DFT results

r2SCAN+rVV10 gives K2Sb2TeS3 in P1 a theoretical minimum direct energy gap of 1.45 eV and a theoretical band gap in the presence of spin-orbit coupling of 1.26 eV.